First-principles data

We ran DFT-r2SCAN on an In atom (bonded to 5 O; 3.63 Å from the defect) at interstitial H (charge +1; as a hydroxyl; nearest metals Zn at 2.5 Å, Zn at 2.7 Å, Ga at 2.8 Å, In at 2.8 Å and In at 2.9 Å) in amorphous phase of In-Ga-Zn-O with 2:2:1 cation stoichiometry (remark: not checked against measurements; a learned potential made the glass; without the cell's charged background, about 0.2 eV higher per unit of positive charge; with the core hole its sign may differ) and found that its initial-state ΔBE(In 1s) vs. the In mean in the defect-free film is -0.20 eV and its In 1s binding energy shift without final-state effects, relative to the same atom in the absence of the defect is 0.14 eV.
When an In atom (bonded to 5 O; 3.87 Å from the defect) at interstitial H (charge +1; as a hydroxyl; nearest metals Zn at 2.4 Å, Ga at 2.5 Å, Zn at 2.7 Å, Zn at 3.3 Å and Zn at 3.3 Å) in a-InGaZnO4 (low density, 4.75 g/cc) is calculated with DFT-r2SCAN (remark: not checked against measurements; a learned potential made the glass; includes a lasting rearrangement of the glass; without the cell's charged background, about 0.2 eV higher per unit of positive charge; with the core hole its sign may differ), the initial-state ΔBE(In 1s) vs. the In mean in the defect-free film is 0.02 eV and the In 1s binding energy shift without final-state effects, relative to the same atom in the absence of the defect is 0.09 eV.
We ran DFT-r2SCAN on an In atom (bonded to 5 O; 2.98 Å from the defect) at interstitial H (charge -1; as a hydroxyl; nearest metals In at 2.6 Å, In at 2.6 Å, In at 2.8 Å, In at 2.9 Å and In at 3.0 Å) in amorphous In-Ga-Zn oxide (In:Ga:Zn = 10:1:1) (remark: not checked against measurements; a learned potential made the glass; it may ionize in a larger cell; metals trap two of the electrons, and in HSE06 such forms are almost never as stable as charge +1; includes a lasting rearrangement of the glass; without the cell's charged background, about 0.2 eV higher per unit of positive charge; with the core hole its sign may differ) and found that its initial-state ΔBE(In 1s) vs. the In mean in the defect-free film is 0.17 eV and its In 1s binding energy shift without final-state effects, relative to the same atom in the absence of the defect is 0.14 eV.
We ran DFT-r2SCAN on an In atom (bonded to 6 O; 3.21 Å from the defect) at interstitial H (charge +1; as a hydroxyl; nearest metals In at 2.5 Å, Zn at 2.5 Å, Zn at 2.5 Å, Zn at 2.7 Å and In at 2.8 Å) in amorphous phase of In-Ga-Zn-O with 1:1:4 cation stoichiometry (remark: not checked against measurements; a learned potential made the glass; includes a lasting rearrangement of the glass; without the cell's charged background, about 0.2 eV higher per unit of positive charge; with the core hole its sign may differ) and found that its initial-state ΔBE(In 1s) vs. the In mean in the defect-free film is -0.59 eV and its In 1s binding energy shift without final-state effects, relative to the same atom in the absence of the defect is -0.01 eV.